Computed values

compound, case, theory, remark, result
W(110) with 3.5×10¹⁴ cm⁻² O adsorbed on the terrace, "etch step *WO + *O → WO2(g) (the W is an adatom, and takes O from the terrace), simulation cell with a 1.13 nm² cross-section parallel to the surface", r2SCAN+rVV10, not checked against measurements, "ΔE_rxn including desorption of the products 6.39 eV; ΔE_r for forming the adsorbed products, before they desorb 0.22 eV; E_des of the gaseous product 6.18 eV; energy change to the adsorbed product in its lowest-energy binding mode found -0.49 eV; energy cost of releasing the gaseous product from its lowest adsorbed form found 6.89 eV"
CHCHCHCHCH* + O* → CHCHCHCHC* + OH* step on the (111) surface of Ir, -, r2SCAN+rVV10//rev-vdW-DF2, not checked against measurements, reaction energy for separately adsorbed reactants and products -0.11 eV
amorphous SiO2 with 4.1×10¹⁴ OH/cm², "reaction O-[C3H9Si]* + MoCp2H2 → O-MoH(C5H5)2* + [C3H9Si]H (MoCp2H2 = bis(cyclopentadienyl)dihydridomolybdenum) at a full inhibitor layer of (dimethylamino)trimethylsilane (bound by SiMe3(NMe2) + H* → SiC3H9* + C2H7N; 2.8 per nm²), less one molecule per cell,, cell footprint 1.45 nm²", optB88-vdW//r2SCAN+rVV10, not checked against measurements; one patch of a glass that a learned potential made; the slab has a lower form, "reaction energy before product desorption, relative to the separated reactants 0.49 eV; ΔE_rxn (separated reactants → separated products) 1.36 eV"
SiF2(CH3)2* dissociation into SiF2CH3* and CH3* on Ru(0001), -, r2SCAN+rVV10//rev-vdW-DF2, not checked against measurements, reaction energy for separately adsorbed reactants and products -1.01 eV
Al(CH3)3(a) + MoO2Br2(a) → Al(CH3)3Br(a) + MoO2Br(a) on a Mo(111) surface, -, optB88-vdW//rev-vdW-DF2, this method puts whole depositions too far uphill, reaction energy for separately adsorbed reactants and products 1.19 eV
"hydroxylated monoclinic HfO2(-111), with 2.3 terminal OH and 2.3 bridging OH per nm²", "reaction O-H* + MoCl5 → O-MoCl4* + HCl (first ligand exchange), 1.31 nm² cell", r2SCAN+rVV10, not checked against measurements; other bonds change too, ΔE_rxn from the separated reactants to the separated products -1.52 eV
hydroxyl-covered α-Al2O3(0001) surface bearing 15.3 bridging OH groups nm⁻², "reaction O-H* + O-ZrCl3* → (O)2ZrCl2* + HCl (later ligand exchange; following O-H* + ZrCl4 → O-ZrCl3* + HCl; the grafted Zr is bonded to one O and two OH of the surface), cell cross-section 1.37 nm² parallel to the surface", r2SCAN+rVV10, not checked against measurements; other bonds change too, "overall reaction energy, products separated 2.04 eV; reaction energy, final state = products on the surface before desorption 1.24 eV; product desorption energy 0.79 eV"
CO2(ads) → CO(ads) + O(ads) on NiSi(111) with mixed Ni/Si termination, -, rev-vdW-DF2, not checked against measurements, reaction energy for separately adsorbed reactants and products -0.64 eV
amorphous Si3N4 surface with 4.3 NH2 nm⁻² and 4.3 NH nm⁻², "reaction N-H* + Ru(EtCp)2 → N-Ru(EtCp)* + EtCpH (Ru(EtCp)2 = bis(ethylcyclopentadienyl)ruthenium) at a full inhibitor layer of methanesulfonic acid (bound by MeSO3H + NH2* → CH3SO3* + NH3; 3.4 per nm²), less one molecule per cell,, cell footprint 1.16 nm²", ωB97M-V//r2SCAN+rVV10, not checked against measurements; its edge-sharing tetrahedra may be unusually reactive; one patch of a glass that a learned potential made; the slab has a lower form, "reaction energy before product desorption, relative to the separated reactants 1.23 eV"
Re(0001) with 8.6×10¹⁴ cm⁻² O adsorbed on the terrace, "etch step *ReO + *O → ReO2(g) (the Re is an adatom, and takes O from the terrace), simulation cell with a 1.05 nm² cross-section parallel to the surface", RPBE//r2SCAN+rVV10, not checked against measurements; the open-shell product is less sure, ΔE_rxn including desorption of the products 3.71 eV; energy cost of releasing the gaseous product from its lowest adsorbed form found 4.00 eV
CH3C(CH3)(O)NC(CH3)N* dissociation into CH3C(CH3)O* and CH3C(N)N* on Cu(111), -, rev-vdW-DF2, not checked against measurements, reaction energy for separately adsorbed reactants and products 0.98 eV
scission of surface-bound Rh(CH2CHCH)(CO)2 into surface-bound Rh(CO)2 and CH2CHCH on the Al/Rh termination of RhAl(110), -, rev-vdW-DF2, this method puts whole depositions too far uphill, reaction energy for separately adsorbed reactants and products 0.20 eV